## WMo2ReSe8 (P-6m2, #187), +1% biaxial strain in the (0001) plane
PBE+D3(BJ) results
spin polarization P close to the Fermi level: 15.64 %
largest single-site spin moment (m_max): 0.346 μB
E_strained − E_unstrained: 1.652 meV/atom
⟨σ∥⟩ (tension positive): 1.396 GPa